DFT results

crystal	system	functional	quadrupole coupling constant e²qQ/h of ⁷⁵As [MHz]	electric field gradient asymmetry parameter	N↑ − N↓ in the atom's Voronoi cell [electrons]	s-projected spin magnetization within the atom's PAW sphere [electrons]	l = 1 component of the spin population in the atom's PAW sphere [electrons]
GaAs	Ti interstitial, charge +2, spin 1, about C3v symmetry, nucleus: As with 4 Ga at 2.38 to 2.47 Å, 5.05 Å from the atom with the most spin, mean of 3 alike	DFT-HSE06	53.0	0.02	-0.001	0.001	-0.001